With HSE, we obtain for InAl3P3Sb (Pmm2) a calculated band gap of 1.5 eV.
Calculations on Y2AgAu3In2 (P-4m2) with TM yield a formation energy of -0.6 eV/atom.